Computed values

When the gas-phase dissociative ionization e⁻ + NbF4(OtBu) → NbF4 + OtBu⁺ (rearranged) + 2 e⁻ is calculated with B2GP-PLYP-D3(BJ)//ωB97X-D3(BJ) (remark: not checked against measurements), the thermochemical onset at 0 K is 10.12 eV.
When the gas-phase dissociative ionization e⁻ + TiCp(OMe) → Ti(OMe)⁺ + Cp + 2 e⁻ is calculated with CCSD(T)//ωB97X-D3(BJ) (remark: not checked against measurements), the thermochemical onset at 0 K is 10.90 eV.
When the gas-phase dissociative electron attachment e⁻ + Al(OH)(Me-amd)2 → Al(Me-amd)2⁻ (rearranged) + OH (Me-amd: N,N'-dimethylacetamidinato) is calculated with ωB97M-V//ωB97X-D3(BJ) (remark: not checked against measurements), the thermochemical onset at 0 K is 5.36 eV.
When the gas-phase dissociative electron attachment e⁻ + NbF5(NHMe2) → NbF4(NHMe2) + F⁻ is calculated with r²SCAN-D4//ωB97X-D3(BJ) (remark: not checked against measurements), the thermochemical onset at 0 K is 2.42 eV.
We ran B2GP-PLYP-D3(BJ)//ωB97X-D3(BJ) on the gas-phase dissociative ionization e⁻ + SeMePh → SeMe⁺ + Ph + 2 e⁻ (remark: not checked against measurements) and found that its thermochemical onset at 0 K is 11.99 eV.
We ran PBE0-D3(BJ)//ωB97X-D3(BJ) on electron-impact cracking of BH2(NiPr2) gas to BH(NiPr2)⁺ + H + 2e⁻ (remark: not checked against measurements) and found that its thermochemical onset at 0 K is 10.19 eV.
We ran PBE0-D3(BJ)//ωB97X-D3(BJ) on gas-phase DEA of NbF5·py with loss of a neutral fluorine atom to give [NbF4·py]⁻ (py: pyridine) (remark: not checked against measurements) and found that its thermochemical onset at 0 K is 3.95 eV.
We ran PBE0-D3(BJ)//ωB97X-D3(BJ) on the gas-phase dissociative electron attachment e⁻ + As(OH)(OiPr)2 → As(OH)(OiPr)⁻ + OiPr (remark: not checked against measurements) and found that its thermochemical onset at 0 K is 2.47 eV.
When the gas-phase dissociative ionization e⁻ + VEt3(OH) → VEt3 + OH⁺ + 2 e⁻ is calculated with B2GP-PLYP-D3(BJ)//ωB97X-D3(BJ) (remark: not checked against measurements), the thermochemical onset at 0 K is 17.46 eV.
When the gas-phase dissociative electron attachment e⁻ + NbF5(OMe2) → NbF5⁻ + Me2O is calculated with B2GP-PLYP-D3(BJ)//ωB97X-D3(BJ) (remark: not checked against measurements), the thermochemical onset at 0 K is -0.80 eV.
When the gas-phase dissociative electron attachment e⁻ + YPhCl2 → YCl2⁻ + Ph is calculated with ωB97M-V//ωB97X-D3(BJ) (remark: not checked against measurements), the thermochemical onset at 0 K is 1.91 eV.
We ran CCSD(T)//ωB97X-D3(BJ) on the gas-phase ion-pair formation e⁻ + GaH(NMe2)2 → GaH(NMe2)⁻ + NMe2⁺ (rearranged) + e⁻ (remark: not checked against measurements) and found that its thermochemical onset at 0 K is 7.72 eV.
We ran CCSD(T)//ωB97X-D3(BJ) on the gas-phase dissociative ionization e⁻ + MgCp(vinyl) → MgCp⁺ + C2H3 + 2 e⁻ (remark: not checked against measurements) and found that its thermochemical onset at 0 K is 9.70 eV.
We ran CCSD(T)//ωB97X-D3(BJ) on the gas-phase dissociative electron attachment e⁻ + ReI5 → ReI4⁻ + I (remark: not checked against measurements; a large triples correction) and found that its thermochemical onset at 0 K is -2.09 eV.
We ran ωB97M-V//ωB97X-D3(BJ) on the gas-phase dissociative ionization e⁻ + Cu(nacnac)(N2) → Cu(N2) + nacnac⁺ (rearranged) + 2 e⁻ (nacnac: N,N'-dimethyl-2,4-pentanediiminato) (remark: not checked against measurements; a ligand is only loosely held, with no true bond) and found that its thermochemical onset at 0 K is 8.35 eV.
When the gas-phase ion-pair formation e⁻ + TiF4(AsH3) → TiF4⁻ + AsH3⁺ + e⁻ is calculated with CCSD(T)//ωB97X-D3(BJ) (remark: not checked against measurements; some of this molecule's thresholds have a large triples correction), the thermochemical onset at 0 K is 8.18 eV.
When the reaction WF4(NH2)(g) + e⁻ → WF4(g) + NH2⁻(g) is calculated with CCSD(T)//ωB97X-D3(BJ) (remark: not checked against measurements), the thermochemical onset at 0 K is 2.82 eV.
When the gas-phase dissociative ionization e⁻ + FeCp(SiH3)(CO) → Fe(SiH3)(CO)⁺ (rearranged) + Cp + 2 e⁻ is calculated with B2GP-PLYP-D3(BJ)//ωB97X-D3(BJ) (remark: not checked against measurements; spin-contaminated; a ground state's spin is unsure), the thermochemical onset at 0 K is 11.13 eV.
We ran r²SCAN-D4//ωB97X-D3(BJ) on the gas-phase dissociative electron attachment e⁻ + Zr(NCO)(NMe2)3 → Zr(NMe2)3 + NCO⁻ (remark: not checked against measurements) and found that its thermochemical onset at 0 K is 1.95 eV.
When the gas-phase dissociative ionization e⁻ + SePhCl → SeCl⁺ + Ph + 2 e⁻ is calculated with ωB97M-V//ωB97X-D3(BJ) (remark: not checked against measurements), the thermochemical onset at 0 K is 12.42 eV.
When the gas-phase dissociative ionization e⁻ + TaEtCl3 → TaCl3⁺ + C2H5 + 2 e⁻ is calculated with CCSD(T)//ωB97X-D3(BJ) (remark: not checked against measurements), the thermochemical onset at 0 K is 10.25 eV.
When the gas-phase dissociative ionization e⁻ + GaMe2(hmds) → GaMe2⁺ + hmds + 2 e⁻ (hmds: bis(trimethylsilyl)amido) is calculated with ωB97M-V//ωB97X-D3(BJ) (remark: not checked against measurements), the thermochemical onset at 0 K is 10.03 eV.
We ran ωB97M-V//ωB97X-D3(BJ) on the gas-phase ion-pair formation e⁻ + ScH(NMe2)2 → ScH(NMe2)⁻ + NMe2⁺ (rearranged) + e⁻ (remark: not checked against measurements) and found that its thermochemical onset at 0 K is 8.98 eV.
When the gas-phase dissociative electron attachment e⁻ + Fe(CO)3(thf) → Fe(CO)2(thf)⁻ + CO (thf: tetrahydrofuran) is calculated with ωB97M-V//ωB97X-D3(BJ) (remark: not checked against measurements; a ground state's spin is unsure; spin-contaminated), the thermochemical onset at 0 K is 1.12 eV.